Computed values

According to dielectric-dependent PBE0, the GaN/amorphous Al0.5Hf0.5O1.07N0.46 interface (remark: a learned potential made the glass) has a calculated insulator band gap of 4.77 eV.

At the dielectric-dependent PBE0 level, amorphous AlNbO4 on GaN (remark: a learned potential made the glass) shows a calculated insulator band gap of 5.87 eV.